Computed values

1. Mg2ZnBi2 (Ibam): r2SCAN+rVV10 rms displacement along one axis at 0 K (Mg) 0.070 Å, rms displacement along one axis at 0 K (Zn) 0.053 Å, rms displacement along one axis at 0 K (Bi) 0.039 Å
2. FeYSr2O5 (Cmc21): r2SCAN+U rms displacement along one axis at 0 K (Sr) 0.040 Å, rms displacement along one axis at 0 K (Y) 0.035 Å, rms displacement along one axis at 0 K (Fe) 0.040 Å, rms displacement along one axis at 0 K (O) 0.059 Å
3. TiK8As4 (Fd-3m): r2SCAN+rVV10 rms displacement along one axis at 0 K (K) 0.067 Å, rms displacement along one axis at 0 K (Ti) 0.046 Å, rms displacement along one axis at 0 K (As) 0.048 Å
4. gamma′-GaSe: r2SCAN+rVV10 rms displacement along one axis at 0 K (Ga) 0.045 Å, rms displacement along one axis at 0 K (Se) 0.043 Å
5. SnTb2S5 (Pbam): r2SCAN meta-GGA rms displacement along one axis at 0 K (Tb) 0.035 Å, rms displacement along one axis at 0 K (Sn) 0.036 Å, rms displacement along one axis at 0 K (S) 0.050 Å
6. trigonal Y2O2S: r2SCAN meta-GGA rms displacement along one axis at 0 K (Y) 0.034 Å, rms displacement along one axis at 0 K (O) 0.054 Å, rms displacement along one axis at 0 K (S) 0.048 Å
7. Na2TiSi4O11·2H2O (P4212): r2SCAN meta-GGA rms displacement along one axis at 0 K (Na) 0.068 Å, rms displacement along one axis at 0 K (Ti) 0.040 Å, rms displacement along one axis at 0 K (H) 0.148 Å, rms displacement along one axis at 0 K (Si) 0.043 Å, rms displacement along one axis at 0 K (O) 0.069 Å
8. SrSbF5 (Pbcm): r2SCAN meta-GGA rms displacement along one axis at 0 K (Sr) 0.043 Å, rms displacement along one axis at 0 K (Sb) 0.039 Å, rms displacement along one axis at 0 K (F) 0.071 Å
9. Li2NaSb (Fm-3m): r2SCAN meta-GGA rms displacement along one axis at 0 K (Na) 0.077 Å, rms displacement along one axis at 0 K (Li) 0.097 Å, rms displacement along one axis at 0 K (Sb) 0.041 Å
10. Ba2CoMoO6 (Fm-3m): r2SCAN+U rms displacement along one axis at 0 K (Ba) 0.035 Å, rms displacement along one axis at 0 K (Co) 0.040 Å, rms displacement along one axis at 0 K (Mo) 0.030 Å, rms displacement along one axis at 0 K (O) 0.058 Å
11. TaS3 (P21/m): r2SCAN+rVV10 rms displacement along one axis at 0 K (Ta) 0.029 Å, rms displacement along one axis at 0 K (S) 0.047 Å
12. AgPS2 (R-3): r2SCAN meta-GGA rms displacement along one axis at 0 K (Ag) 0.054 Å, rms displacement along one axis at 0 K (P) 0.055 Å, rms displacement along one axis at 0 K (S) 0.057 Å